Simulation summary

compound & space group & system & theory & remark & formation energy [eV] \\
\hline
trigonal intermetallic Rh2Pt7 & P-31m & neutral Rh-site vacancy (VRh), 27-atom simulation cell, Rh-rich chemical potentials & DFT-r2SCAN & - & 0.85 \\
ScIn2Ga3N6 & Cm & neutral N vacancy (site 1 of 6), 36-atom cell, from the pure elements & DFT-r2SCAN & - & 2.61 \\
InGa4Al3N8 & Pm & neutral Ga vacancy (site 4 of 4), 64-atom cell, from the pure elements & DFT-HSE06 & - & 7.87 \\
trigonal ZrTaC2 (zirconium tantalum carbide) & P3m1 & neutral Zr-site vacancy (VZr) (site 3 of 3), 36-atom simulation cell, with respect to the elemental phases & PET-MAD-S 1.6 (machine-learned potential) & - & 7.68 \\
rhombohedral VSn3S8 (vanadium tin sulfide) & R-3m & neutral Sn-on-S antisite (Sn_S) (next to 2 Sn and 1 V), 24-atom simulation cell, with respect to the elemental phases & DFT-r2SCAN & doubtful: the reference from which the result counts may be unsound & -0.12 \\
trigonal LiAcSbH & P3m1 & neutral Li self-interstitial (Li_i), 32-atom simulation cell, with respect to the elemental phases & r2SCAN+D4 & doubtful & 1.75 \\
rhombohedral KIBr2 & R-3m & neutral I-on-Br antisite (IBr), 28-atom simulation cell, with respect to the elemental phases & PET-OMat-S (machine-learned potential) & - & 0.39 \\
monoclinic BaAl4Se7 (barium aluminum selenide) & Pc & neutral Se self-interstitial (Se_i), 24-atom simulation cell, with respect to the elemental phases & DFT (LDA) & doubtful: it includes the strain energy of another functional's geometry & 0.90 \\
hexagonal Sr2NiCuAs2 (strontium nickel copper arsenide) & P-6m2 & neutral As-site vacancy (VAs) (next to 3 Ni), 24-atom simulation cell, with respect to the elemental phases & DFT-r2SCAN & - & 4.10 \\
tetragonal intermetallic HfAuAg & I4mm & neutral Ag-site vacancy (VAg), 27-atom simulation cell, with respect to the elemental phases & rev-vdW-DF2 & doubtful: it includes the strain energy of another functional's geometry & 1.09 \\
tetragonal Mo2CrPtN (molybdenum chromium platinum nitride) & P4/mmm & neutral Mo-on-Pt antisite (MoPt), 30-atom simulation cell, with respect to the elemental phases & DFT-PBEsol & - & 0.92 \\
K4PbF6 & R-3c & neutral Cu interstitial, 44-atom cell, from the pure elements & DFT-PBEsol & doubtful: the cell, or its vacuum, may be too small for this result & 2.66 \\